First-principles data

[r2SCAN+D3(BJ)-ATM] K3AsS4 (potassium thioarsenate) in I-43m: CBM effective mass = 0.74 m₀
[revTPSS] HfSi3C4 in Amm2: CBM effective mass = 0.42 m₀